Computed values

| Compound | Space group | Case | Theory | WF [eV] |
|---|---|---|---|---|
| Au<sub>7</sub>In<sub>6</sub>Sb<sub>2</sub>(10-10) | P-3m1, #164 | 7.9 Å film | r2SCAN+SOC | 4.50 |